With the study of a defect (r2SCAN+rVV10, against HSE06's band edges), we obtain for a Sb(S) center in alacranite (As8S9) a defect formation enthalpy at mid-gap EF under the growth conditions most favourable to the defect of 1.58 eV.